First-principles data

At the LAK with a full core hole on r²SCAN geometries level, an O atom (neighbours Zn at 2.04 Å (which has 5 O), In at 2.10 Å (5 O), In at 2.18 Å (5 O), In at 2.28 Å (5 O); 2.36 Å from the defect) at an O vacancy (charge +2; the missing O was bonded to 4 In; nearest metals In at 2.3 Å, In at 2.4 Å, In at 2.5 Å, In at 2.6 Å and Ga at 3.5 Å) in a-In–Ga–Zn–O with cation ratio In:Ga:Zn = 3:1:2 (1 eV line broadening, absolute energy scale set by the measured peak of ZnO) (remark: such values missed their lab check; a learned potential made the glass) shows an O K-edge onset energy (σ = 0.25 Mb) of 531.39 eV, an absorption-weighted mean photon energy ⟨E⟩ at the O K edge from 528 to 548 eV of 538.43 eV, an O K-edge NEXAFS peak position (1st of 5) of 532.7 eV, an E_peak (O K-edge XAS, 2nd of 5 peaks) of 535.7 eV, an energy of the 3rd of 5 peaks in the O K-edge XAS spectrum of 538.9 eV and a 4th peak energy in O K-XANES (of 5 peaks) of 542.6 eV. At the rev-vdW-DF2 + harmonic transition-state theory level, near-surface F out-diffusion in tetragonal WSi2(112) (Si-terminated) (initial state: most stable site 2.15–4.3 Å deep, final state: most stable subsurface site down to 2.15 Å, moving atom: the most weakly adsorbed of 4 F per cell (4.8 nm⁻²), others remain adsorbed) (remark: not checked against measurements; metastable, as a structure with a displaced host atom lies lower) shows a decadic logarithm of the 200 °C rate coefficient in s⁻¹ of 2.4, a decadic logarithm of the 300 °C rate coefficient in s⁻¹ of 4.3 and a decadic logarithm of the 400 °C rate coefficient in s⁻¹ of 5.6. At the r2SCAN level, one impact of a neutral 5 eV H atom on clean (100) surface of Si0.5Ge0.5 with a p(2×2) arrangement of buckled dimers (incident along the normal, aimed at a point 0.1 Å from the highest Si atom, on a line that passes 0.10 Å from Si 0.9 Å below the top and 1.97 Å from Ge 3.1 Å below the top, slab at 0 K, at the moment of the greatest force on the projectile) (remark: not checked against measurements; one trajectory, not a mean) shows a PE vs. resting slab + distant projectile of 4.70 eV. According to RPBE, B at the Σ19 (116)[1-10] symmetric tilt grain boundary in bcc W (0.62 nm² per solute atom) (remark: the same calculation in r2SCAN missed its lab check) has an E_seg at the most stable segregation site, relative to an interstitial site in bulk W (negative if bound) of -3.70 eV. At the PBEsol level, the polar Pca2₁ phase of HfO2 with 12.5 cat.% Y and 6.25 cat.% W (fully relaxed, single Hf26Y4W2O64 SQS) (remark: not checked against measurements) shows a bulk modulus (Voigt–Reuss–Hill average) of 190 GPa and a Hill-averaged shear modulus of 98 GPa. According to HSE06 on r²SCAN geometries, a Zn atom (bonded to 4 O; 3.61 Å from the defect) at an O vacancy holding one H (charge +1; as H on metal; the missing O was bonded to 1 Ga and 3 Zn; nearest metals Zn at 1.6 Å, Ga at 2.3 Å, Zn at 2.5 Å, Ga at 3.0 Å and Zn at 3.2 Å) in a-In–Ga–Zn–O with cation ratio In:Ga:Zn = 1:3:6 (remark: such values missed their lab check; a learned potential made the glass; the sign means little, as η is near 1) has a ⁶⁷Zn quadrupole coupling C_Q (eQV_zz/h) of 15.3 MHz. At the ωB97X-D3(BJ) level, the ScBr3·CH3CH(CH3)OH adduct preceding gas-phase protolysis to Sc(CH3CH(CH3)O)Br2 and HBr (multiplicity: singlet) shows a scandium–bromine distance for the bond that the reaction cleaves of 2.45 Å, a Mayer bond order of the reaction's scissile Sc–Br bond of 1.02, a hydrogen–oxygen distance for the bond that the reaction cleaves of 0.97 Å, a Mayer bond order of the reaction's scissile H–O bond of 0.93, a Sc-O bond distance (bond that forms during the reaction) of 2.12 Å and a Mayer bond order of the new Sc–O bond made by the reaction of 0.37. According to r²SCAN+rVV10, a shorted MIM structure with nickel-terminated NiAl(001) plates and a (001)-oriented P4mm KNbO3 insulator (16 cation planes thick, ending in NbO2 below and KO above, CsCl-type NiAl strained to fit the film, abrupt single-domain model, polarized toward the top interface, reached by spontaneous reversal from the opposite polarity, at the interface that the polarization points away from) (remark: not checked against measurements) has a vertical distance between the outermost film cations and the electrode's surface plane of 2.01 Å, an intralayer buckling of the electrode's 1st layer of 0.00 Å, a Bader charge per unit area of the electrode half nearer the interface of 1.12 e/nm², an average Bader charge per O atom in the film's outermost O layer of -1.20 e and a maximum height of the film's O atoms above its outermost cation plane of 0.10 Å.